compound; symmetry; method; result
Ag3CuAl4Si4S16; P-4; HSE06; net spin moment 0.0 μB per atom
NiY2Si3; #70; PBEsol; average vacancy-set energy 2.42 eV